First-principles data

[r²SCAN+rVV10] I4/mmm WSi2(001) on Pm-3m MgAu(100), fit 2: work per unit area to separate the interface into two free surfaces = 2.81 J/m2, shortest interfacial contact distance = 2.84 angstrom, ΔΦ (WSi2 relative to MgAu) = 1.04 eV